r2SCAN meta-GGA gives the recoil ejection of F from the surface of (100)-oriented Si (2×1 reconstruction, starting termination of one H per dimer atom, subsequent HF uptake of 1.7 nm⁻²) (kick along the outward normal to the F atom, which has 1 F-Si bond to the surface and lies 0.13 Å below the highest atom, 1.18 nm² cell at 0 K) a F–Si bond length to the surface before the recoil of 1.60 angstrom and a QTAIM charge of the kicked F atom prior to the kick of -0.85 e. r2SCAN meta-GGA predicts that the recoil ejection of F from the surface of α-quartz SiO2(0001) with 9.7 F per nm² (kick along the outward normal to the F atom, which has 1 F-Si bond to the surface and is outermost, 1.44 nm² cell at 0 K) has a F–Si bond length to the surface before the recoil of 1.57 angstrom, a QTAIM charge of the kicked F atom prior to the kick of -0.82 e and a mean partial charge from Bader analysis on the silicon attached to it before momentum transfer of 3.26 e.